| Formula | System | Theory | Remark | Result |
|---|---|---|---|---|
| missing oxygen atom in amorphous Ga-Zn oxide with an Ga-to-Zn atomic ratio of 1:2 | 156-atom sample no. 3 | HSE06 (relaxed in HSE06) + transition-state theory with r2SCAN prefactors | a learned potential made the glass; not checked against measurements; corrected for the glass's own relaxation | log D (base 10, D in cm²/s) for the +2 charge state at 100 °C -18.3; log D (base 10, D in cm²/s) for the +2 charge state at 200 °C -14.7; log D (base 10, D in cm²/s) for the +2 charge state at 300 °C -12.3; log D (base 10, D in cm²/s) for the +2 charge state at 400 °C -10.7 |
| missing oxygen atom in amorphous In-Ga-Zn oxide with In, Ga and Zn in the atomic ratio 4:2:3 | 168-atom sample no. 6 | HSE06 (relaxed in HSE06) + transition-state theory with r2SCAN prefactors | a learned potential made the glass; not checked against measurements; corrected for the glass's own relaxation | common logarithm of the defect's effective diffusion coefficient in cm² s⁻¹, 100 °C, EF = EC, trapping at charge 0 included -17.4; common logarithm of the defect's effective diffusion coefficient in cm² s⁻¹, 200 °C, EF = EC, trapping at charge 0 included -13.8; common logarithm of the defect's effective diffusion coefficient in cm² s⁻¹, 300 °C, EF = EC, trapping at charge 0 included -11.6; common logarithm of the defect's effective diffusion coefficient in cm² s⁻¹, 400 °C, EF = EC, trapping at charge 0 included -10.1 |
| oxygen vacancy in low-density amorphous InGaZnO4 (4.75 g/cm³) | 168-atom sample no. 4 | HSE06 + transition-state theory with r2SCAN prefactors | a learned potential made the glass; not checked against measurements; corrected for the glass's own relaxation | common logarithm of the defect's effective diffusion coefficient in cm² s⁻¹, 100 °C, EF = EC, trapping at charge 0 included -25.0; common logarithm of the defect's effective diffusion coefficient in cm² s⁻¹, 200 °C, EF = EC, trapping at charge 0 included -19.9; common logarithm of the defect's effective diffusion coefficient in cm² s⁻¹, 300 °C, EF = EC, trapping at charge 0 included -16.7; common logarithm of the defect's effective diffusion coefficient in cm² s⁻¹, 400 °C, EF = EC, trapping at charge 0 included -14.4 |
| H interstitial in amorphous In-Ga-Zn-O (In:Ga:Zn = 1:2:1) | 171-atom sample no. 7 | DD-PBE0 + transition-state theory with r2SCAN prefactors | a learned potential made the glass; the activation energy is too high, to judge by measurements | common logarithm of the defect's effective diffusion coefficient in cm² s⁻¹, 100 °C, EF = EC, trapping at charge -1 included -16.8; common logarithm of the defect's effective diffusion coefficient in cm² s⁻¹, 300 °C, EF = EC, trapping at charge -1 included -11.5; common logarithm of the defect's effective diffusion coefficient in cm² s⁻¹, 400 °C, EF = EC, trapping at charge -1 included -10.1 |
| an O vacancy in amorphous In-Zn oxide (In:Zn = 1:5) | 150-atom sample no. 5 | HSE06 (relaxed in HSE06) + transition-state theory with r2SCAN prefactors | a learned potential made the glass; not checked against measurements; the highest saddle's energy is only estimated | common logarithm of the defect's effective diffusion coefficient in cm² s⁻¹, 100 °C, EF = EC, trapping at charge 0 included -18.8; common logarithm of the defect's effective diffusion coefficient in cm² s⁻¹, 200 °C, EF = EC, trapping at charge 0 included -14.9; common logarithm of the defect's effective diffusion coefficient in cm² s⁻¹, 300 °C, EF = EC, trapping at charge 0 included -12.4; common logarithm of the defect's effective diffusion coefficient in cm² s⁻¹, 400 °C, EF = EC, trapping at charge 0 included -10.7 |
| interstitial hydrogen in amorphous indium gallium oxide (In:Ga = 1:5) | 180-atom sample no. 5 | r2SCAN + transition-state theory | a learned potential made the glass; the activation energy is too high, to judge by measurements | log D (base 10, D in cm²/s) for the +1 charge state at 100 °C -16.7; log D (base 10, D in cm²/s) for the +1 charge state at 200 °C -13.7; log D (base 10, D in cm²/s) for the +1 charge state at 300 °C -11.7; log D (base 10, D in cm²/s) for the +1 charge state at 400 °C -10.3 |
| H interstitial in amorphous In-Ga-Zn-O (In:Ga:Zn = 1:3:6) | 154-atom sample no. 3 | HSE06 + transition-state theory with r2SCAN prefactors | a learned potential made the glass; the activation energy is too high, to judge by measurements | common logarithm of the defect's effective diffusion coefficient in cm² s⁻¹, 400 °C, EF = EC, trapping at charge -1 included -10.5 |
| an O vacancy in amorphous In-Ga oxide (In:Ga = 1:2) | mean over samples | r2SCAN + transition-state theory | a learned potential made the glass; not checked against measurements | common logarithm of the defect's effective diffusion coefficient in cm² s⁻¹, 100 °C, EF = EC, trapping at charge 0 included -19.5; common logarithm of the defect's effective diffusion coefficient in cm² s⁻¹, 200 °C, EF = EC, trapping at charge 0 included -15.6; common logarithm of the defect's effective diffusion coefficient in cm² s⁻¹, 300 °C, EF = EC, trapping at charge 0 included -13.0; common logarithm of the defect's effective diffusion coefficient in cm² s⁻¹, 400 °C, EF = EC, trapping at charge 0 included -11.3 |
| missing oxygen atom in amorphous In-Ga-Zn oxide with In, Ga and Zn in the atomic ratio 1:1:2 | 162-atom sample no. 6 | HISS + transition-state theory with r2SCAN prefactors | a learned potential made the glass; not checked against measurements | common logarithm of the defect's effective diffusion coefficient in cm² s⁻¹, 100 °C, EF = EC, trapping at charge 0 included -22.4; common logarithm of the defect's effective diffusion coefficient in cm² s⁻¹, 200 °C, EF = EC, trapping at charge 0 included -17.7; common logarithm of the defect's effective diffusion coefficient in cm² s⁻¹, 300 °C, EF = EC, trapping at charge 0 included -14.7; common logarithm of the defect's effective diffusion coefficient in cm² s⁻¹, 400 °C, EF = EC, trapping at charge 0 included -12.6 |
| missing oxygen atom in amorphous In-Ga-Zn oxide with In, Ga and Zn in the atomic ratio 2:1:1 | 171-atom sample no. 5 | HISS + transition-state theory with r2SCAN prefactors | a learned potential made the glass; not checked against measurements | log D (base 10, D in cm²/s) for the +2 charge state at 100 °C -23.7; log D (base 10, D in cm²/s) for the +2 charge state at 200 °C -18.9; log D (base 10, D in cm²/s) for the +2 charge state at 300 °C -15.9; log D (base 10, D in cm²/s) for the +2 charge state at 400 °C -13.7 |
| interstitial hydrogen in amorphous gallium zinc oxide (Ga:Zn = 5:1) | 174-atom sample no. 3 | HSE06 + transition-state theory with r2SCAN prefactors | a learned potential made the glass; the activation energy is too high, to judge by measurements | log D (base 10, D in cm²/s) for the +1 charge state at 100 °C -19.9; log D (base 10, D in cm²/s) for the +1 charge state at 200 °C -15.8; log D (base 10, D in cm²/s) for the +1 charge state at 300 °C -13.2; log D (base 10, D in cm²/s) for the +1 charge state at 400 °C -11.4 |
| interstitial H in amorphous Ga-Zn oxide (Ga:Zn = 1:1) | 162-atom sample no. 8 | DD-PBE0 + transition-state theory with r2SCAN prefactors | a learned potential made the glass; the activation energy is too high, to judge by measurements | common logarithm of the defect's effective diffusion coefficient in cm² s⁻¹, 100 °C, EF = EC, trapping at charge -1 included -19.4; common logarithm of the defect's effective diffusion coefficient in cm² s⁻¹, 200 °C, EF = EC, trapping at charge -1 included -15.5; common logarithm of the defect's effective diffusion coefficient in cm² s⁻¹, 300 °C, EF = EC, trapping at charge -1 included -13.0; common logarithm of the defect's effective diffusion coefficient in cm² s⁻¹, 400 °C, EF = EC, trapping at charge -1 included -11.2 |
| missing oxygen atom in amorphous In-Ga oxide with an In-to-Ga atomic ratio of 1:1 | mean over samples | DD-PBE0 + transition-state theory with r2SCAN prefactors | a learned potential made the glass; not checked against measurements | common logarithm of the defect's effective diffusion coefficient in cm² s⁻¹, 100 °C, EF = EC, trapping at charge 0 included -24.3; common logarithm of the defect's effective diffusion coefficient in cm² s⁻¹, 200 °C, EF = EC, trapping at charge 0 included -19.3; common logarithm of the defect's effective diffusion coefficient in cm² s⁻¹, 300 °C, EF = EC, trapping at charge 0 included -16.1; common logarithm of the defect's effective diffusion coefficient in cm² s⁻¹, 400 °C, EF = EC, trapping at charge 0 included -13.8 |
| missing oxygen atom in the amorphous Ga2O3 network | mean over samples | HISS + transition-state theory with r2SCAN prefactors | a learned potential made the glass; not checked against measurements | common logarithm of the defect's effective diffusion coefficient in cm² s⁻¹, 100 °C, EF = EC, trapping at charge 0 included -43.7; common logarithm of the defect's effective diffusion coefficient in cm² s⁻¹, 200 °C, EF = EC, trapping at charge 0 included -34.6; common logarithm of the defect's effective diffusion coefficient in cm² s⁻¹, 300 °C, EF = EC, trapping at charge 0 included -28.7; common logarithm of the defect's effective diffusion coefficient in cm² s⁻¹, 400 °C, EF = EC, trapping at charge 0 included -24.5 |
| an O vacancy in amorphous In-Ga-Zn oxide (In:Ga:Zn = 3:1:2) | 168-atom sample no. 7 | DD-PBE0 + transition-state theory with r2SCAN prefactors | a learned potential made the glass; not checked against measurements | log D (base 10, D in cm²/s) for the +2 charge state at 100 °C -23.8; log D (base 10, D in cm²/s) for the +2 charge state at 200 °C -19.0; log D (base 10, D in cm²/s) for the +2 charge state at 300 °C -15.9; log D (base 10, D in cm²/s) for the +2 charge state at 400 °C -13.8 |
| H interstitial in amorphous In-Ga-Zn-O (In:Ga:Zn = 3:2:1) | 174-atom sample no. 2 | HISS + transition-state theory with r2SCAN prefactors | a learned potential made the glass; the activation energy is too high, to judge by measurements | log D (base 10, D in cm²/s) for the +1 charge state at 100 °C -15.8; log D (base 10, D in cm²/s) for the +1 charge state at 200 °C -12.8; log D (base 10, D in cm²/s) for the +1 charge state at 300 °C -10.8; log D (base 10, D in cm²/s) for the +1 charge state at 400 °C -9.5 |
| interstitial hydrogen in amorphous indium zinc oxide (In:Zn = 1:1) | 162-atom sample no. 2 | HSE06 + transition-state theory with r2SCAN prefactors | a learned potential made the glass; the activation energy is too high, to judge by measurements | log D (base 10, D in cm²/s) for the +1 charge state at 100 °C -17.1; log D (base 10, D in cm²/s) for the +1 charge state at 200 °C -13.9; log D (base 10, D in cm²/s) for the +1 charge state at 300 °C -11.9; log D (base 10, D in cm²/s) for the +1 charge state at 400 °C -10.5 |
| an O vacancy in amorphous In-Ga-Zn oxide (In:Ga:Zn = 5:1:6) | 162-atom sample no. 4 | HSE06 (relaxed in HSE06) + transition-state theory with r2SCAN prefactors | a learned potential made the glass; not checked against measurements | log D (base 10, D in cm²/s) for the +2 charge state at 100 °C -18.9; log D (base 10, D in cm²/s) for the +2 charge state at 200 °C -15.2; log D (base 10, D in cm²/s) for the +2 charge state at 300 °C -12.7; log D (base 10, D in cm²/s) for the +2 charge state at 400 °C -11.0 |
| missing oxygen atom in amorphous In-Ga-Zn oxide with In, Ga and Zn in the atomic ratio 10:1:1 | 177-atom sample no. 3 | HSE06 + transition-state theory with r2SCAN prefactors | a learned potential made the glass; not checked against measurements; corrected for the glass's own relaxation | log D (base 10, D in cm²/s) for the +2 charge state at 100 °C -19.8; log D (base 10, D in cm²/s) for the +2 charge state at 200 °C -15.7; log D (base 10, D in cm²/s) for the +2 charge state at 300 °C -13.1; log D (base 10, D in cm²/s) for the +2 charge state at 400 °C -11.3 |
| interstitial hydrogen in amorphous gallium zinc oxide (Ga:Zn = 2:1) | 168-atom sample no. 5 | HISS + transition-state theory with r2SCAN prefactors | a learned potential made the glass; the activation energy is too high, to judge by measurements | log D (base 10, D in cm²/s) for the +1 charge state at 100 °C -17.9; log D (base 10, D in cm²/s) for the +1 charge state at 200 °C -14.4; log D (base 10, D in cm²/s) for the +1 charge state at 300 °C -12.2; log D (base 10, D in cm²/s) for the +1 charge state at 400 °C -10.7 |